DFT results

Compound  Symmetry  System  Functional  Result
BaAg2GaGe  #119  -  PET-MAD-S 1.6 (machine-learned potential)  lowest optical phonon at the zone centre (negative if imaginary) 25.53 cm⁻¹
TaNbCo6  #225  -  HSE06 hybrid DFT  lowest optical phonon at the zone centre (negative if imaginary) 105.9 cm⁻¹
CsMgBeI5  #1  -  DFT (PBEsol)  lowest optical phonon at the zone centre (negative if imaginary) 23.32 cm⁻¹; mean electronic relative permittivity 3.609; long-wavelength refractive index (mean over directions) 1.900
ZnPbSn2Te4  #10  -  r2SCAN meta-GGA  lowest optical phonon at the zone centre (negative if imaginary) -69.20 cm⁻¹
AsSe2S3F  #1  -  rVV10  lowest optical phonon at the zone centre (negative if imaginary) 27.73 cm⁻¹
Al3InPAsSb2  #38  using the Al3GaPAsSb2 cell parameters  DFT (PBEsol)  lowest optical phonon at the zone centre (negative if imaginary) 40.22 cm⁻¹
pyrite-type GeN2  -  P = 10 GPa  r2SCAN meta-GGA  lowest optical phonon at the zone centre (negative if imaginary) 234.3 cm⁻¹; mean electronic relative permittivity 6.420; long-wavelength refractive index (mean over directions) 2.534; birefringence (extraordinary less ordinary index) 0.000
Cs2O8IBr  #119  (001)-plane biaxial strain: +1%  r2SCAN+D3(BJ)-ATM  lowest optical phonon at the zone centre (negative if imaginary) -44.18 cm⁻¹; mean electronic relative permittivity 2.468; long-wavelength refractive index (mean over directions) 1.571; birefringence (extraordinary less ordinary index) -0.004
RuGa2  Fddd  at 4.5 GPa  HSE06 hybrid DFT  lowest optical phonon at the zone centre (negative if imaginary) 83.18 cm⁻¹
MnP-type PtSi  -  under uniaxial strain of +1% in the [001] direction  MACE-MPA-0 (machine-learned potential)  lowest optical phonon at the zone centre (negative if imaginary) 21.12 cm⁻¹
Ga3In2Bi5  #119  (100)-plane biaxial strain: +1.6%  PET-OMat-S (machine-learned potential)  lowest optical phonon at the zone centre (negative if imaginary) 22.50 cm⁻¹
NbIrPb  #216  -  DFT-LDA  lowest optical phonon at the zone centre (negative if imaginary) 161.7 cm⁻¹
Fr5CuO2Po  #123  under uniaxial strain of +1.5% in the [110] direction  DFT (PBEsol)  lowest optical phonon at the zone centre (negative if imaginary) 25.02 cm⁻¹
SrAuIn2Ge  #107  -  r2SCAN meta-GGA  lowest optical phonon at the zone centre (negative if imaginary) 52.45 cm⁻¹
TaSe4  P4/mcc  -  r2SCAN meta-GGA  lowest optical phonon at the zone centre (negative if imaginary) 96.75 cm⁻¹
scheelite-type CaWO4  -  -  DFT (PBEsol)  lowest optical phonon at the zone centre (negative if imaginary) 76.67 cm⁻¹